Computed values

Calculations on rhombohedral CaIn₂PbBr₆ [R3, #146] ([0001] axis strained uniaxially by +3%) with sX-LDA yield a calculated minimum vertical band gap of 3.501 eV.
With HISS, we obtain for MgHg2ZnS4 [R3m] a calculated E_gap of 2.03 eV.
With PBEsol, we obtain for monoclinic Ga₂AlB₂Sb₅ [Cm, #8] a cell volume per atom of 23.9 A^3/atom.
Calculations on Ru2Rh3Al5 [P4/mmm] with PBEsol yield a cell volume per atom of 13.1 A^3/atom.